Computed values

Task: estimate the r2SCAN result for tetragonal AgAuSn4 (I-4m2, tetragonal).
Answer: volume 24.2 Å³ per atom

Q: What does r2SCAN give for tetragonal FeCo4Ir15 (P4/mmm, tetragonal)?
A: The volume is 13.6 Å³ per atom.